Calculated properties

Crystal	Space group	Method	Remark	Result
Rb<sub>2</sub>Fe<sub>3</sub>Si<sub>2</sub>O<sub>9</sub>	P-3m1	the learned potential PET-OMATPES, at its own relaxed structure and not DFT's	-	volume V after geometry optimisation with a machine-learned force field 12.76 Å³ per atom; E<sub>f</sub> (MLIP energies, MLIP-relaxed geometries) -2.183 eV atom⁻¹; energy relative to competing phases from a machine-learning potential at its own optimized geometries 12 meV atom⁻¹
Sr<sub>2</sub>Y<sub>2</sub>As<sub>3</sub>Cl	R-3m	r2SCAN+rVV10	-	ρ<sub>calc</sub> 4.69 g cm⁻³; formation energy ΔE<sub>cp</sub> relative to the most competing phases 34 meV atom⁻¹; cohesive energy per atom 4.77 eV atom⁻¹
ZnHfO<sub>3</sub>	R3c	r2SCAN	-	ρ<sub>calc</sub> 8.40 g cm⁻³; formation energy ΔE<sub>cp</sub> relative to the most competing phases 64 meV atom⁻¹; cohesive energy per atom 6.14 eV atom⁻¹
LaGaO<sub>3</sub>	I4/mcm	r2SCAN	-	formation energy per atom -2.96 eV atom⁻¹
YbHfO3	Pnma	r2SCAN	-	formation energy per atom -3.61 eV atom⁻¹
Be4In3Al5S16	P-4	r2SCAN	-	ε<sub>∞</sub> (r2SCAN) 4.96
AlReTcO<sub>6</sub>	P4<sub>2</sub>nm	r2SCAN	-	net magnetization 0.00 μB/atom
KMnO2	P2_1/m, #11	HSE06	-	largest local moment 3.27 μB; magnetization 0.00 T; E(lowest non-FM order) − E(FM) -55 meV per magnetic atom
La<sub>8</sub>(CN<sub>2</sub>)<sub>11</sub>I<sub>2</sub>	C2/m	r2SCAN+rVV10	-	atomic volume 15.7 Å³ per atom
YFeF<sub>6</sub>	R-3	r2SCAN+U	-	atomic volume 15.7 Å³ per atom
Fe<sub>2</sub>ZrO<sub>3</sub>F<sub>4</sub>	Pmna	PBE	-	net magnetization 0.00 μB/atom
Li<sub>13</sub>Pd<sub>3</sub>	P4/nmm	r2SCAN	-	net magnetization 0.00 μB/atom
CsCrCu3As2	Pnma	r2SCAN+rVV10	-	atomic volume 19.7 Å³ per atom
Ir<sub>2</sub>MnSb	I4/mmm	r2SCAN	-	computed band gap 0.00 eV
Cs<sub>2</sub>LiVF<sub>6</sub>	P-3m1	r2SCAN+U	the magnetic order is undecided	net magnetization 0.20 μB/atom
Ca<sub>2</sub>BeAs<sub>2</sub>	Cmce	r2SCAN	-	net magnetization 0.00 μB/atom